Computed values

| formula | theory | remark | result |
|---|---|---|---|
| GaS on In2Se3-oct | r²SCAN+rVV10 with HSE06 band edges | - | electron barrier from In₂Se₃-oct into GaS 1.798 eV |
| 2D heterostructure In2Se3-tet/MgPSe₃ | r²SCAN+rVV10 with HSE06 band edges | - | electron barrier from MgPSe₃ into In₂Se₃-tet -0.433 eV |
| 2D heterostructure ZrSe₂/MoTe₂ | r²SCAN+rVV10 with HSE06 band edges | - | electron barrier from MoTe₂ into ZrSe₂ -1.060 eV |
| Mo0.25W0.75Te2 on MoSe2 | r²SCAN+rVV10 with HSE06 band edges | - | electron barrier from MoSe₂ into Mo₀.₂₅W₀.₇₅Te₂ 0.155 eV |
| PtSe2 on Mo0.25W0.75S2 | r²SCAN+rVV10 with HSE06 band edges | - | electron barrier from Mo₀.₂₅W₀.₇₅S₂ into PtSe₂ -0.227 eV |
| 2D heterostructure PtSeS/WTe₂ | r²SCAN+rVV10 with HSE06 band edges | unreliable, as it has next to no gap | electron barrier from WTe₂ into PtSeS -0.815 eV |
| Mo0.5W0.5Te2 on WSe2 | r²SCAN+rVV10 with HSE06 band edges | - | electron barrier from WSe₂ into Mo₀.₅W₀.₅Te₂ -0.151 eV |
| 2D heterostructure ZrSSe/MoSi₂N₄ | r²SCAN+rVV10 with HSE06 band edges | - | electron barrier from MoSi₂N₄ into ZrSSe -1.382 eV |
| ZrSeS on Mo0.75W0.25Se2 | r²SCAN+rVV10 with HSE06 band edges | - | electron barrier from Mo₀.₇₅W₀.₂₅Se₂ into ZrSeS -1.064 eV |
| 2D heterostructure TeO₂/SnS | r²SCAN+rVV10 with HSE06 band edges | - | electron barrier from SnS into TeO₂ -0.011 eV |
| 2D heterostructure phosphorene/Mo₀.₅W₀.₅Se₂ | r²SCAN+rVV10 with HSE06 band edges | - | electron barrier from Mo₀.₅W₀.₅Se₂ into phosphorene -0.128 eV |
| PtTeSe on SnSe2 | r²SCAN+rVV10 with HSE06 band edges | - | electron barrier from SnSe₂ into PtTeSe 0.560 eV |